{"formula": "NiFeTi2Sb2", "sg": "R3m", "case": "(0001) face, Ti termination above Fe, from the bulk band edges", "xc": "HSE06", "ionization energy [eV]": 3.94}